Calculated properties

compound; case; method; remark; isotropic hyperfine coupling constant of ¹⁷⁷Hf [MHz]; dipolar ¹⁷⁷Hf hyperfine coupling constant T (A∥ = a_iso + 2T) [MHz]
monoclinic HfO₂; Y replacing Hf neighboring an interstitial H atom, charge -1, spin 1/2, about C1 symmetry, nucleus: Hf with 7 O at 2.05 to 2.23 Å, 3.34 Å from the atom with the most spin; PBEsol on HSE06 geometries; "hardly checked against measurements for such a metal; this charge is never the stable one; the orbital term is left out, and may be large; the isotropic part lacks core polarization"; 15.5; -1.10